Calculated properties

In₀.₃₁₂₅Al₀.₁₈₇₅Ga₀.₅Sb/In₀.₁₈₇₅Al₀.₈₁₂₅As₀.₁₂₅Sb₀.₈₇₅ grown on GaSb(001) was studied in HSE06 + SOC, where its electron barrier from the first layer into the second equals 0.337 eV, its hole barrier from the first layer into the second equals 0.396 eV, its calculated first layer's gap equals 0.676 eV and its calculated second layer's gap equals 1.409 eV.

Within HSE06 + SOC, Al₀.₈₇₅Ga₀.₁₂₅As₀.₆₂₅Sb₀.₃₇₅/Al₀.₂₅Ga₀.₇₅As₀.₄₃₇₅Sb₀.₅₆₂₅ grown on InP(001) is found to have an electron barrier from the first layer into the second of -0.056 eV, a hole barrier from the first layer into the second of -0.415 eV, a calculated first layer's gap of 1.511 eV and a calculated second layer's gap of 1.040 eV.

Within HSE06 + SOC, In0.5Al0.125Ga0.375Sb/In0.625Ga0.375Sb on In0.4375Ga0.5625Sb(001) is found to have an electron barrier from the first layer into the second of -0.155 eV, a hole barrier from the first layer into the second of -0.092 eV, a calculated first layer's gap of 0.409 eV and a calculated second layer's gap of 0.161 eV.

Within HSE06 + SOC, Hg₀.₆₈₇₅Zn₀.₃₁₂₅S₀.₅Te₀.₅/CdSSe (93.75% Se) grown on GaSb(001) is found to have an electron barrier from the first layer into the second of 0.352 eV, a hole barrier from the first layer into the second of 0.595 eV, a calculated first layer's gap of 0.465 eV and a calculated second layer's gap of 1.412 eV.

GaAsSb (56.25% Sb)/ZnCdSe (37.5% Zn) grown on InP(110) was studied in HSE06 + SOC (remark: this method failed a lab check: barrier for electrons), where its electron barrier from the first layer into the second equals -0.381 eV.

InAlAs (37.5% In)/In₀.₃₁₂₅Al₀.₅₆₂₅Ga₀.₁₂₅As₀.₀₆₂₅P₀.₉₃₇₅ grown on GaAs(110) was studied in HSE06 + SOC, where its electron barrier from the first layer into the second equals 0.084 eV, its hole barrier from the first layer into the second equals 0.571 eV, its calculated first layer's gap equals 1.489 eV and its calculated second layer's gap equals 2.144 eV.

In₀.₁₈₇₅Al₀.₈₁₂₅As₀.₀₆₂₅Sb₀.₉₃₇₅/GaSb grown on GaSb(001) was studied in HSE06 + SOC, where its electron barrier from the first layer into the second equals -0.437 eV, its hole barrier from the first layer into the second equals -0.353 eV, its calculated first layer's gap equals 1.378 eV and its calculated second layer's gap equals 0.589 eV.

Experiment gives the interface of GaSb with AlSb a conduction band offset of 0.51 eV (in size, (100) face, AlSb on GaSb(100), photoemission) and a valence band offset of 0.4 eV (in size, superlattice, photoemission). Within HSE06 + SOC, AlSb/GaSb on In0.1875Ga0.8125Sb(001) is found to have an electron barrier from the first layer into the second of -0.576 eV, a hole barrier from the first layer into the second of -0.511 eV, a calculated first layer's gap of 1.504 eV and a calculated second layer's gap of 0.417 eV.

Within HSE06 + SOC, In₀.₂₅Al₀.₅Ga₀.₂₅As₀.₆₂₅P₀.₃₇₅/Al₀.₃₇₅Ga₀.₆₂₅As₀.₆₂₅P₀.₃₇₅ grown on GaAs(001) is found to have an electron barrier from the first layer into the second of -0.004 eV, a hole barrier from the first layer into the second of -0.067 eV, a calculated first layer's gap of 1.951 eV and a calculated second layer's gap of 1.879 eV.

Within HSE06 + SOC, Zn0.625Cd0.375Se/Cd0.5625Mg0.4375S on Zn0.625Cd0.375Se(001) is found to have an electron barrier from the first layer into the second of 0.163 eV, a hole barrier from the first layer into the second of 0.931 eV, a calculated first layer's gap of 1.853 eV and a calculated second layer's gap of 2.946 eV.

Within HSE06 + SOC, InGaAs (25% In)/InAlAs (6.25% In) grown on InP(001) is found to have an electron barrier from the first layer into the second of 0.594 eV, a hole barrier from the first layer into the second of 0.457 eV, a calculated first layer's gap of 0.609 eV and a calculated second layer's gap of 1.660 eV.

In the lab, the interface of GaAs with AlAs shows a conduction band offset of 0.29 eV (AlAs's edge is the higher, 300 K) and a valence band offset of 0.5 eV (in size, film, approximate value, MBE grown). GaAs/AlAs grown on GaAs₀.₈₇₅P₀.₁₂₅(001) was studied in HSE06 + SOC, where its electron barrier from the first layer into the second equals 0.004 eV, its hole barrier from the first layer into the second equals 0.591 eV, its calculated first layer's gap equals 1.335 eV and its calculated second layer's gap equals 1.930 eV.

Ba0.5Pb0.5Zr0.5Ge0.5O3/La0.5Y0.5InO3 on La0.5Y0.5InO3(001) was studied in a dielectric-dependent hybrid + SOC (remark: this method failed a lab check: barrier for electrons), where its electron barrier from the first layer into the second equals 0.081 eV.

ZnSeTe (37.5% Te)/HgMgSe (43.75% Hg) grown on Hg₀.₄₃₇₅Mg₀.₅₆₂₅Se(001) was studied in HSE06 + SOC, where its electron barrier from the first layer into the second equals -0.796 eV, its hole barrier from the first layer into the second equals 0.689 eV, its calculated first layer's gap equals 1.680 eV and its calculated second layer's gap equals 1.573 eV.

SiGe (43.75% Ge)/SiGe (96.875% Ge) grown on Si₀.₂₅Ge₀.₇₅(001) was studied in HSE06 + SOC, where its electron barrier from the first layer into the second equals 0.357 eV, its hole barrier from the first layer into the second equals -0.416 eV, its calculated first layer's gap equals 0.798 eV and its calculated second layer's gap equals 0.739 eV.

InAs/AlGaSb (31.25% Al) grown on GaSb(001) was studied in HSE06 + SOC, where its electron barrier from the first layer into the second equals 1.189 eV, its hole barrier from the first layer into the second equals -0.468 eV, its calculated first layer's gap equals 0.263 eV and its calculated second layer's gap equals 0.984 eV.